[r2SCAN+SOC] Ce-Pd-Pb compound Ce2Pd2Pb (space group P4/mbm), (100) facet, 7.8 Å slab (remark: doubtful: it includes the strain energy of another functional's geometry): surface energy σ = 1.3 J m-2
[HSE06] Ti-Nb compound TiNb2 (space group I4/mmm), (101) facet, 12.4 Å slab: E_vac − EF = 3.5 eV
[PBEsol] Pd-Ag compound PdAg3 (space group P63/mmc), Ag-site Li, sublattice concentration 1/18: substitution energy = -0.6 eV
[r²SCAN] SnGeO4 (space group Cmmm), O-site S (next to 2 Ge and 1 Sn), sublattice concentration 1/16: substitution energy = 4.1 eV
[r2SCAN+D3(BJ)] Zr6AlAs2 (space group P-62m): calculated energy band gap = 0.0 eV
[r2SCAN+SOC] Ba-Au-Zn-Al compound Ba2Au3Zn4Al (space group P-4m2), neutral missing Zn atom (site 2 of 3), 40-atom host supercell: density of states N(E) averaged over approximately EF ± 0.4 eV = 0.461 states/eV per atom
[WC] hexagonal hafnium diboride, B-site Te, sublattice concentration 1/16: density of states N(E) averaged over approximately EF ± 0.4 eV = 0.270 states/eV per atom
[r²SCAN] SnGe3Si6 (space group I-4m2), Si-site Ga (next to 2 Ge and 2 Si), sublattice concentration 1/30 (remark: doubtful): substitution energy = 0.1 eV
[r²SCAN] Ta2RuNiSi2 (tantalum ruthenium nickel silicide) (space group R3m), neutral Si interstitial, 24-atom supercell, elemental reference states (remark: doubtful: a label or description may not fit the structure that was computed): ΔEf = 1.9 eV
[HISS] Au5Ag2 (space group C2/c), (100) surface, 12.8 Å film: calculated energy band gap = 0.0 eV
[optB88-vdW] InGa5Te3Se3 (space group Cm) (remark: doubtful: it includes the strain energy of another functional's geometry): E_f = -0.4 eV per atom
[r²SCAN] Ca2LaNbO6 (calcium lanthanum niobium oxide) (space group R3), Nb-site Ta, sublattice concentration 1/4: unit-cell parameter a = 5.771 Å, unit-cell edge length c = 14.97 Å, average distance from the dopant site to its 6 nearest neighbors = 2.013 Å, relative change in volume per atom = 0.004 %
[r²SCAN] Ga6Al2N5P3 (space group Pm), neutral missing Ga atom (site 2 of 6), 32-atom supercell, elemental reference states (remark: doubtful): ΔEf = 5.4 eV
[BEEF-vdW] K3Mn2O8 (space group R-3m), neutral O vacancy (2-fold site), 26-atom cell, from the pure elements (remark: doubtful: it includes the strain energy of another functional's geometry): ΔEf = 2.6 eV
[PBEsol] Co-Ni-Ag compound Co2NiAg (space group P4mm): density of states N(E) averaged over approximately EF ± 0.2 eV = 0.994 states/eV per atom, average Fermi velocity = 2.980 10⁵ m/s, spin polarisation in the vicinity of the Fermi level = -66.02 %, Voigt–Reuss–Hill shear modulus = 76.60 GPa, isotropic Young's modulus in the Voigt–Reuss–Hill (VRH) scheme = 202.1 GPa, elastic stiffness c11 = 314.2 GPa
[HISS] SrRhGe3 (space group I4mm), (100) surface, 6.6 Å film: E_vac − EF = 3.8 eV